Calculated properties

- cubic TaBaO₃ (space group Pm3̄m), (111) in-plane biaxial strain of -2%: PBEsol volume per atom 13 Å3/atom
- cubic Ir₂Sb (space group Fm3̄m): PBE volume per atom 19 Å3/atom